Computed values

| Crystal | Space group | Method | Largest single-site spin moment (m_max) [Bohr magnetons] |
|---|---|---|---|
| Co3Cl5Br | Cm | r2SCAN0 | 2.724 |